Compound & Case & Method & Remark & Solution energy (taking up rutile TiO2 and giving off monoclinic HfO2) [eV per Ti] \\
\hline
free-standing (101) slab of tetragonal (P42/nmc) Hf0.5Zr0.5O2 with 6 cation layers & indexed on a 3.6 × 3.6 × 5.2 Å cell, Hf and Zr in alternate planes, with 2 H2O taken up on each face, doped with 1 Ti for Hf per 45 Å² cell, dopants in the middle layers & r²SCAN on r²SCAN+rVV10 geometries & not checked against measurements; the doped film is only metastable & 0.190 \\